Simulation summary

Interstitial Zn in Ga3AlP4 (P-43m) (an ordered alloy) was studied in r²SCAN (remark: the guest may have taken a host atom's site), where its Bader charge on Zn for defect charge state q = 0 equals 0.61 e.